Crystal  System  Method  Remark  log10 of the forward rate constant in s⁻¹ at 200 °C  log10 of the forward rate constant in s⁻¹ at 300 °C  log10 of the forward rate constant in s⁻¹ at 400 °C
SiH3CH3(a) → SiH2CH3(a) + H(a) on Si-terminated t-MoSi2(112) predosed to a coverage of 5.6 I atoms/nm²  simulation cell of 1.24 nm² in the surface plane  harmonic transition-state theory on optB88-vdW//rev-vdW-DF2  the same calculation in rev-vdW-DF2 missed its lab check on clean surfaces' barriers; the surface itself rearranges; the barrier may be far too high, as the path may not begin at the reactant's lowest pose; the layer rearranges into a higher form than its reference, and a lower one may exist; the search may have missed a lower arrangement of the layer  0.4  2.4  3.9